| compound | symmetry | case | method | calculated direct band gap [eV] |
|---|---|---|---|---|
| lutetium gallium oxide LuGaO3 | C2/m | at the lattice parameters of InGaO3 | PBE | 3.409 |